Computed values

| compound | case | functional | relative energy of the fluorite phase in the random-phase approximation [meV atom⁻¹] | magnitude of the energy difference from the fluorite phase (RPA) [meV atom⁻¹] |
|---|---|---|---|---|
| rutile lead(IV) oxide | type: fluorite | the RPA on a second structure type (on r²SCAN's orbitals) | 102 | 102 |